Calculated properties

## Si2CGe in P3m1, Al substituting for Si (4-fold site), 1 in 18
PBEsol results
remark: doubtful
density of states within about 0.4 eV of the Fermi level: 0.252 states/eV per atom